Simulation summary

DFT-PBEsol gives VN in P63/mmc (-1% biaxial strain in the (0001) plane) a density of states within about 0.2 eV of the Fermi level of 0.413 states/eV per atom, a mean Fermi velocity of 2.876 10⁵ m/s, an energy relative to the unstrained cell of 3.689 meV/atom and a mean in-plane stress, positive in tension of -7.205 GPa.
PET-OMat-S (machine-learned potential) predicts that NaSr2SiI in P4mm, #99 (uniaxially strained by +1% along [001]) has a volume of 44.4 Å³/atom.
DFT-PBEsol predicts that tantalum niobium oxide (TaNbO5) in Pmm2, #25 has a lattice constant a of 3.832 Å, a lattice constant b of 12.96 Å, a lattice constant c of 3.902 Å, a density of 6.066 g/cm³, a mean distance to the nearest neighbour of 1.887 Å and a shortest distance from Nb to its first shell of neighbours of 1.799 Å.
DFT-r2SCAN gives iron manganese fluoride (FeMn2F10) in Pc, #7 a largest spin moment on one atom of 4.210 μB.
DFT-PBE predicts that platinum palladium silicide (PtPdSi2) in Pmc2_1, #26 has a lattice constant a of 3.552 Å, a lattice constant b of 6.080 Å, a lattice constant c of 5.637 Å, a density of 9.757 g/cm³, a mean distance to the nearest neighbour of 2.447 Å and a shortest distance from Si to its first shell of neighbours of 2.428 Å.
PET-OMat-S (machine-learned potential) gives intermetallic Ru5Cu2Al7 in P4/mmm, #123 a volume of 13.5 Å³/atom.
PET-MAD-S 1.6 (machine-learned potential) gives In6SbAs2P3 in P31m (+2% biaxial strain in the (0001) plane) a volume of 28.8 Å³/atom.
vdW-DF-cx gives intermetallic RuNiSn8 in I-4c2, #120 a calculated band gap of 0.00 eV.
r2SCAN+D3(BJ) predicts that Cu2NF in P-4m2, #115 (remark: doubtful: it includes the strain energy of another functional's geometry) has a formation energy of -0.25 eV/atom.
DFT-r2SCAN gives cadmium zinc oxide (CdZn7O8) in Amm2, #38 (cell parameters taken from MgZn7O8) a hole mass (harmonic mean over directions) of 0.470 m_e.
DFT (LDA) predicts that Cu3Au-type TiPt3 has a density of states within about 0.2 eV of the Fermi level of 0.401 states/eV per atom and a mean Fermi velocity of 2.584 10⁵ m/s.
DFT-PBEsol gives lanthanum scandium nitride (La3Sc2N5) in C2/m, #12 a volume of 15.3 Å³/atom.
DFT-PBEsol gives scandium gallium nitride (Sc5GaN6) in P4/mmm, #123 (cell parameters taken from Sc5InN6) a mean distance to the nearest neighbour of 2.220 Å and a mean distance from the Ga site to its 6 nearest neighbours of 2.233 Å.
DFT (LDA) predicts that lanthanum aluminum silicide (LaAlSi) in I4_1md, #109 ((001)-plane biaxial strain: +1.2%) has an energy relative to the unstrained cell of 2.774 meV/atom and a mean in-plane stress, positive in tension of 1.703 GPa.
Experimentally, unstrained SiO2 (hexagonal quartz-like) has a density of 2.65 g/cm³. DFT-PBEsol predicts that SiO2 in Pccn, #56 ((100)-plane biaxial strain: +0.8%) has a lattice constant a of 4.694 Å, a lattice constant b of 8.158 Å, a lattice constant c of 8.706 Å, a density of 2.394 g/cm³, a mean distance to the nearest neighbour of 1.619 Å and a shortest distance from Si to its first shell of neighbours of 1.614 Å.
PET-OMat-S (machine-learned potential) predicts that DyTaO4 in P2/c (+1% biaxial strain in the (010) plane) has an energy relative to the unstrained cell of 2.569 meV/atom and a mean in-plane stress, positive in tension of 3.217 GPa.